Calculated properties

Calculations on an O atom (bonded to 2 In and 1 Ga; 3.97 Å from the defect) at interstitial H (charge -1; as H on metal; nearest metals In at 1.9 Å, In at 1.9 Å, In at 2.4 Å, In at 3.1 Å and In at 3.2 Å) in amorphous InGaO_x (In/Ga = 3/1) with r2SCAN (remark: such values missed their lab check; a learned potential made the glass; usually not the lowest form at this charge) yield a ¹⁷O quadrupolar coupling constant C_Q of -3.11 MHz and a quadrupolar asymmetry of 0.88.

With r²SCAN with semicore states, we obtain for an O atom (bonded to 3 Ga at 1.82 to 1.97 Å) (the lower in coupling of 2 such) in amorphous InGaO_x (In/Ga = 1/5) (defect-free, quenched sample 7) (remark: such values missed their lab check; a learned potential made the glass; the sign means little, as η is near 1) a ¹⁷O quadrupolar coupling constant C_Q of -5.22 MHz.

Calculations on an O atom (of a hydroxyl; neighbours Zn at 2.02 Å (which has 5 O), In at 2.17 Å (6 O), Zn at 2.18 Å (5 O); H at 0.981 Å; 0.98 Å from the defect) at interstitial H (charge +1; as a hydroxyl; nearest metals Zn at 2.4 Å, Ga at 2.4 Å, In at 2.4 Å, Zn at 2.6 Å and In at 2.7 Å) in amorphous In-Ga-Zn oxide (In:Ga:Zn = 2:1:3) with HSE06 on r²SCAN geometries (remark: such values missed their lab check; a learned potential made the glass; includes a lasting rearrangement of the glass) yield a ¹⁷O quadrupolar coupling constant C_Q of -4.71 MHz and a quadrupolar asymmetry of 0.76.

With r2SCAN, we obtain for an O atom (bonded to 1 In and 2 Ga; 3.37 Å from the defect) at an O vacancy holding one H (charge +1; as H on metal; the missing O was bonded to 1 In and 2 Ga; nearest metals Ga at 1.8 Å, In at 2.2 Å, Ga at 2.5 Å, Ga at 3.4 Å and Ga at 3.8 Å) in a-InGaZnO (In:Ga:Zn = 2:3:1) (remark: such values missed their lab check; a learned potential made the glass) a ¹⁷O quadrupolar coupling constant C_Q of 6.06 MHz and a quadrupolar asymmetry of 0.36.

Calculations on an O atom (bonded to 2 In, 1 Ga and 1 Zn; 2.66 Å from the defect) at an O vacancy with one H 3.4 Å away (charge -1; as H on metal; the missing O was bonded to 1 In, 1 Ga and 2 Zn; the metals nearest to the vacant site are In at 1.4 Å, In at 2.1 Å, In at 2.1 Å, Zn at 3.0 Å and Ga at 3.4 Å) in a-InGaZnO (In:Ga:Zn = 4:2:3) with LAK on r²SCAN geometries (remark: such values missed their lab check; a learned potential made the glass; metals trap two of the electrons, and in HSE06 such forms are almost never as stable as charge +1) yield a ¹⁷O quadrupolar coupling constant C_Q of 1.99 MHz.

With r²SCAN with semicore states, we obtain for an O atom (bonded to 1 In and 3 Zn at 1.90 to 2.28 Å) in amorphous InZnO_x (In/Zn = 5/1) (defect-free, quenched sample 3) (remark: such values missed their lab check; a learned potential made the glass) a ¹⁷O quadrupolar coupling constant C_Q of 2.02 MHz.

With r²SCAN with semicore states, we obtain for an O atom (bonded to 2 Ga and 1 Zn at 1.82 to 1.98 Å) (the higher in coupling of 2 such) in amorphous GaZnO_x (Ga/Zn = 2/1) (defect-free, quenched sample 3) (remark: such values missed their lab check; a learned potential made the glass) a ¹⁷O quadrupolar coupling constant C_Q of 5.34 MHz.

With r²SCAN with semicore states, we obtain for an O atom (bonded to 4 In at 2.10 to 2.27 Å) in a-InGaZnO$_{4}$ (cooling rate 3 K/ps) (defect-free, quenched sample 6) (remark: such values missed their lab check; a learned potential made the glass) a ¹⁷O quadrupolar coupling constant C_Q of 0.94 MHz.

With r²SCAN with semicore states, we obtain for an O atom (bonded to 1 In and 2 Ga at 1.84 to 2.20 Å) in amorphous In-Ga-Zn oxide (In:Ga:Zn = 1:4:1) (defect-free, quenched sample 7) (remark: such values missed their lab check; a learned potential made the glass) a ¹⁷O quadrupolar coupling constant C_Q of 5.34 MHz.

With r2SCAN, we obtain for an O atom (bonded to 2 Ga and 1 Zn; 3.34 Å from the defect) at interstitial H (charge -1; as a hydroxyl; nearest metals Ga at 2.4 Å, Ga at 2.6 Å, Zn at 2.6 Å, Ga at 2.7 Å and Zn at 2.9 Å) in amorphous GaZnO_x (Ga/Zn = 5/1) (remark: such values missed their lab check; a learned potential made the glass; metals trap two of the electrons; includes a lasting rearrangement of the glass) a ¹⁷O quadrupolar coupling constant C_Q of 5.60 MHz and a quadrupolar asymmetry of 0.44.

Calculations on an O atom (bonded to 2 In and 1 Ga at 1.91 to 2.20 Å) in amorphous InGaO_x (In/Ga = 2/1) (defect-free, quenched sample 3) with r²SCAN with semicore states (remark: such values missed their lab check; a learned potential made the glass) yield a ¹⁷O quadrupolar coupling constant C_Q of 3.96 MHz.

Calculations on an O atom (bonded to 3 In; 3.18 Å from the defect) at interstitial H (charge +1; as a hydroxyl; nearest metals Zn at 2.3 Å, In at 2.6 Å, In at 2.7 Å, In at 2.7 Å and In at 2.8 Å) in amorphous InZnO_x (In/Zn = 2/1) with HSE06 on r²SCAN geometries (remark: such values missed their lab check; a learned potential made the glass; the structure isn't a minimum in HSE06) yield a ¹⁷O quadrupolar coupling constant C_Q of 3.71 MHz.

Calculations on an O atom (bonded to 2 In and 1 Ga; 2.34 Å from the defect) at an O vacancy (charge +2; the missing O was bonded to 2 In and 1 Ga; nearest metals In at 2.1 Å, Ga at 2.2 Å, In at 2.5 Å, In at 2.9 Å and In at 3.1 Å) in amorphous InGaO_x (In/Ga = 1/2) with r2SCAN (remark: such values missed their lab check; a learned potential made the glass; includes a lasting rearrangement of the glass) yield a ¹⁷O quadrupolar coupling constant C_Q of 5.73 MHz and a quadrupolar asymmetry of 0.31.

Calculations on an O atom (bonded to 4 Zn; 3.33 Å from the defect) at an O vacancy (charge +2; the missing O was bonded to 1 In and 3 Zn; nearest metals Zn at 2.2 Å, In at 2.3 Å, Zn at 2.3 Å, Zn at 2.9 Å and Zn at 3.7 Å) in a-InGaZnO (In:Ga:Zn = 5:1:6) with LAK on r²SCAN geometries (remark: such values missed their lab check; a learned potential made the glass; includes a lasting rearrangement of the glass; the sign means little, as η is near 1) yield a ¹⁷O quadrupolar coupling constant C_Q of -1.53 MHz.

Calculations on an O atom (bonded to 3 In; 3.08 Å from the defect) at an O vacancy holding one H (charge +1; as H on metal; the missing O was bonded to 4 In; nearest metals In at 2.3 Å, In at 2.4 Å, In at 2.5 Å, In at 2.6 Å and In at 3.5 Å) in amorphous In2O3 with r2SCAN (remark: such values missed their lab check; a learned potential made the glass) yield a ¹⁷O quadrupolar coupling constant C_Q of 5.66 MHz and a quadrupolar asymmetry of 0.49.

Calculations on an O atom (bonded to 3 In and 1 Ga; 3.07 Å from the defect) at an O vacancy (charge 0; the missing O was bonded to 3 In and 1 Ga; nearest metals In at 1.7 Å, Ga at 1.8 Å, In at 2.2 Å, In at 2.6 Å and Ga at 3.0 Å) in amorphous InGaO_x (In/Ga = 1/1) with LAK on r²SCAN geometries (remark: such values missed their lab check; a learned potential made the glass) yield a ¹⁷O quadrupolar coupling constant C_Q of 3.41 MHz.